Computed values

## product complex of the gas-phase ligand exchange TiCl4 + Al(N(CH3)2)3 → Ti(N(CH3)2)Cl3 + Al(N(CH3)2)2Cl, singlet
ωB97X-D3(BJ) results
Al-Cl internuclear distance for the bond formed in going from reactants to products: 2.13 Å
Al–Cl Mayer BO (bond made in the reaction): 1.10